First-principles data

We ran HSE06 on a Ru_i center in tetragonal lead titanate [P4mm] (remark: further charges may be stable) and found that its ZPL (e⁻ capture at q = +2) is 1.73 eV and its lattice relaxation energy for electron capture by the +2 charge state is 1.16 eV.

When O vacancy in β-MgMoO4 [C2/m] (site 8j at 0.14 0.36 0.61) is calculated with r2SCAN with HSE06 band edges, the free-to-bound emission linewidth at 300 K (hole capture in charge state +1) is 0.71 eV.